| formula | space group | theory | B0 [GPa] |
|---|---|---|---|
| Mn6Co5Ga | Cmmm, #65 | r²SCAN | 152 |
| Tm3CrO6 | R-3, #148 | r²SCAN+U | 175 |
| BiMgO3 | P21/c | r²SCAN | 140 |
| Hf15VO32 | P1 | r²SCAN | 205 |
| Cu3Mo2O9 | Pnma, #62 | r²SCAN | 56 |
| La4Ir2I | R-3m | r²SCAN+rVV10 | 36 |
| Sr5Pb3 | I4/mcm | r²SCAN | 27 |
| Pb15WS48 | P1 | r²SCAN+rVV10 | 19 |